First-principles data

r²SCAN gives Al6Fe (Cmcm) a ρ(300 K) of 40.9 μΩ cm.